{"formula": "(210) BeIr surface", "sg": "Pm-3m", "xc": "PBE", "surface energy γ [J m⁻²]": 2.6}
{"formula": "SnHfO4", "sg": "Cmmm", "xc": "r2SCAN", "remark": "without LO-TO splitting", "maximum zone-center phonon frequency (no LO-TO splitting) [1/cm]": 778}
{"formula": "Ir/Re/Ru(0001) at 80 °C and 100 Pa", "xc": "RPBE", "remark": "counted from water less hydrogen", "energy of O(ads) [eV]": 1.29}
{"formula": "PrPt2", "sg": "Fd-3m", "xc": "r2SCAN", "mass per unit volume [g/cm³]": 14.96, "energy relative to the most stable decomposition products [meV per atom]": -53, "D(EF) [per eV per atom]": 0.26}
{"formula": "Mo4GdNa5O16", "sg": "I4_1/a", "xc": "r2SCAN", "mass per unit volume [g/cm³]": 4.08, "energy relative to the most stable decomposition products [meV per atom]": -1, "energy of cohesion [eV/atom]": 5.39}
{"formula": "Li2MgS2", "sg": "P-3m1", "xc": "HSE06", "calculated band gap [eV]": 4.4}
{"formula": "RhYGe", "sg": "Pnma", "xc": "r2SCAN", "mass per unit volume [g/cm³]": 7.83, "energy of cohesion [eV/atom]": 5.53, "D(EF) [per eV per atom]": 0.397}
{"formula": "Ni2Ge", "sg": "Pnma", "xc": "r2SCAN", "mass per unit volume [g/cm³]": 9.10, "energy of cohesion [eV/atom]": 4.65, "D(EF) [per eV per atom]": 0.507}
{"formula": "Si with 9×10¹⁴ cm⁻³ Al at +0.36% strain", "xc": "VASP (r2SCAN)", "EB [meV]": 40.6, "root-mean-square radius [nm]": 2.65, "freeze-out temperature [K]": 75.7}
{"formula": "ATS-type SiO2 at 305 K and 8 bar", "case": "10% CF4 in N2, emptied to 0.02 bar", "xc": "Our DFT code (r2SCAN-D4)", "working capacity [mmol/g]": 0.827, "desorption percentage [%]": 88.4}
{"formula": "GaNiYb", "sg": "Pnma", "xc": "r2SCAN", "V/N [Å3/atom]": 17}
{"formula": "Si: silicon with 3 N added, in charge state −1, structure 982942", "xc": "Our DFT code (PBEsol)", "E − E_start [eV]": -0.45}
{"formula": "ThTe", "sg": "P-6m2", "xc": "r2SCAN+rVV10", "formation energy from the elements [eV/atom]": -1.2}
{"formula": "AlAs with 20% GaAs, doped with 10^19 cm⁻³ Cd and 10^18.7 cm⁻³ Te, grown at 900 °C with anion share 0.85", "xc": "VASP (PBEsol with hybrid band edges)", "remark": "in holes, at the solubility limit", "common logarithm of the doping limit per cubic centimetre": 17.94}
{"formula": "Sn2AlNb4Zr", "sg": "I4/mcm", "xc": "PBE", "net spin moment [Bohr magnetons per atom]": 0.0}
{"formula": "InPd4Sb3", "sg": "Imm2", "xc": "r2SCAN+rVV10", "V/N [Å3/atom]": 20}
{"formula": "InAs incorporating 47% GaAs and 10^16.1 zinc atoms per cm³, grown at 750 °C with anion share 0.2 under a hydrogen pressure of 10^−1 bar and subsequently heat-treated at 400 °C", "xc": "Our DFT code (r2SCAN)", "remark": "an upper limit", "log10 of the compensating charge density in e/cm³": 12}
{"formula": "PaO2", "sg": "Fm-3m", "xc": "PBE", "calculated band gap [eV]": 0.0}
{"formula": "Ga2Hf", "sg": "I4_1/amd", "xc": "r2SCAN", "bulk modulus B0 [GPa]": 115}
{"formula": "GaZn2Se3Br", "sg": "P1", "xc": "HSE06", "calculated band gap [eV]": 2.8}
{"formula": "CsBCl4", "sg": "Pnma", "xc": "r2SCAN+rVV10", "mass per unit volume [g/cm³]": 2.85, "energy relative to the most stable decomposition products [meV per atom]": -91, "energy of cohesion [eV/atom]": 3.71}
{"formula": "(201) InCu2Yb2 surface", "sg": "P4/mbm", "xc": "RPBE", "DFT-RPBE energy of side-by-side CH4 dissociation products [eV]": 0.64}
{"formula": "Ag4Ni3Ge", "sg": "P-3", "case": "spin-restricted", "xc": "r2SCAN+rVV10", "V/N [Å3/atom]": 14}
{"formula": "maricite-type VMgAgO4", "xc": "r2SCANh", "V/N [Å3/atom]": 12}
{"formula": "Pt2Si", "sg": "Pnma", "case": "(112) surface", "xc": "r2SCAN", "surface energy γ [J m⁻²]": 1.4}
{"formula": "(001) Rh2LaSi2 surface", "sg": "I4/mmm", "case": "same facet, different termination", "xc": "r2SCAN+rVV10", "vacuum work function [eV]": 2.3}
{"formula": "TaAgO3", "sg": "R-3c", "lab value": "TaAgO3 (perovskite type): density 9.244 g/cm³ (X-ray cell volume)", "xc": "r2SCAN+rVV10", "mass per unit volume [g/cm³]": 9.32, "energy relative to the most stable decomposition products [meV per atom]": -7, "energy of cohesion [eV/atom]": 6.28}
{"formula": "Ge_(1−x)Si_x (x = 15%) doped with 10^19.8 cm⁻³ Ga and grown at 575 °C", "xc": "VASP (PBEsol with hybrid band edges)", "remark": "in holes, at the solubility limit", "common logarithm of the doping limit per cubic centimetre": 20.20}
{"formula": "Sn3AuK", "sg": "I4mm", "xc": "PBE", "mass per unit volume [g/cm³]": 6.68, "energy of cohesion [eV/atom]": 2.96, "D(EF) [per eV per atom]": 0.43}
{"formula": "NbCu3Te2S2", "sg": "Cmm2", "xc": "r2SCAN", "formation energy from the elements [eV/atom]": -0.5}
{"formula": "2H-AgCoO2", "sg": "P63/mmc", "xc": "r2SCAN+rVV10", "V/N [Å3/atom]": 11}
{"formula": "spinel Co2ZnO4", "xc": "r2SCAN", "mass per unit volume [g/cm³]": 6.27, "energy relative to the most stable decomposition products [meV per atom]": -73, "energy of cohesion [eV/atom]": 4.68}